DFT results

B6 Y1 (space group #221) | SG4 | density of electronic states g(E) within roughly 0.4 eV on either side of the Fermi level: 0.123 states/eV per atom